First-principles data

gaseous C7F8, name: octafluorotoluene; G0W0@ωB97X-D3(BJ)//ωB97X-D3(BJ) (remark: not checked against measurements); binding energy of occupied level 14, counted from the highest, with levels of like energy grouped: 20.4 eV; binding energy of occupied level 15, counted from the highest, with levels of like energy grouped: 20.7 eV; binding energy of occupied level 16, counted from the highest, with levels of like energy grouped: 20.8 eV; binding energy of occupied level 17, counted from the highest, with levels of like energy grouped: 22.5 eV; binding energy of occupied level 18, counted from the highest, with levels of like energy grouped: 22.6 eV; binding energy of occupied level 19, counted from the highest, with levels of like energy grouped: 24.0 eV
gaseous AlH3(NEtMe2), name: (ethyldimethylamine)trihydridoaluminium (DMEAA); G0W0@ωB97X-D3(BJ)//ωB97X-D3(BJ) (remark: not checked against measurements); binding energy of occupied level 14, counted from the highest, with levels of like energy grouped: 20.4 eV; binding energy of occupied level 15, counted from the highest, with levels of like energy grouped: 22.2 eV; binding energy of occupied level 16, counted from the highest, with levels of like energy grouped: 24.0 eV; binding energy of occupied level 17, counted from the highest, with levels of like energy grouped: 25.0 eV; binding energy of occupied level 18, counted from the highest, with levels of like energy grouped: 29.9 eV